tetragonal Pt9In2Bi (P4/mmm) by DFT-r2SCAN → ε_1 at 633 nm -0.99, imaginary part of the dielectric function at 633 nm 41
monoclinic RbHSO4 (rubidium hydrogen sulphate) (P2_1/c) by DFT-r2SCAN → m_e* along b 0.51 m_0, electron effective mass m_e* at 5° to [101] 0.54 m_0, electron effective mass m_e* at 7° to [10−1] 0.55 m_0
rhombohedral Bi2SeS2 (R-3m) by r2SCAN+rVV10 → band center ε_3p − E_VBM of occupied S states -2.30 eV
TlFeAlF6 (C2) by r2SCAN+U shifted to the HSE06 gap → n_∞ 1.53, high-frequency dielectric constant 2.33, refractive index at 589 nm 1.54, birefringence in the long-wavelength limit 0.004, birefringence at a wavelength of 589 nm 0.003, Abbe number V_d 45
tetragonal Ce2Pd2In (P4/mbm) by DFT-r2SCAN → formation energy -0.8 eV per atom
Ca2Ga2Sn (Cmmm) by DFT-r2SCAN (remark: metallic, and in good metals electrons carry most of the heat) → bulk/shear modulus ratio 1.53, v_l 4.20 km/s, shear-wave speed c_s 2.48 km/s, average elastic wave velocity v_m 2.75 km/s, Debye temp. 284 K, theoretical minimum κ_L 0.62 W/m-K
Y3PtAl3 (C2/m) by DFT-r2SCAN → reflectance at 450 nm 45 %, reflectance at 550 nm 51 %, reflectance at 633 nm 50 %, reflectance at 650 nm 51 %
TlSn2Br5 (I4/mcm) by DFT-HSE06 → calculated minimum direct band gap 3.20 eV, calculated SOC-corrected band gap 2.92 eV, calculated spin-orbit-corrected direct band-gap energy 3.12 eV
cubic KRhPbH6 (F-43m) by DFT-r2SCAN → shortest Rh–H distance 1.66 Å, shortest K–H distance 2.72 Å, shortest Pb–H distance 2.72 Å
monoclinic BaPd4Ge (C2/m) by DFT-r2SCAN → cell volume per atom 20 Å^3/atom
TlSe-type thallium indium selenide by r2SCAN+rVV10 → Tl 6s PDOS per atom integrated over occupied states 1.8, band center ε_6s − E_VBM of occupied Tl states -4.70 eV, Tl 6p PDOS per atom integrated over occupied states 1.0, In 5s PDOS per atom integrated over occupied states 1.0, band center ε_5s − E_VBM of occupied In states -6.11 eV, In 5p PDOS per atom integrated over occupied states 1.6
triclinic BiFe2Si2O9 (P1) by r2SCAN+U+rVV10 → spin contribution to the total magnetic moment with SOC 1.00 μB per formula unit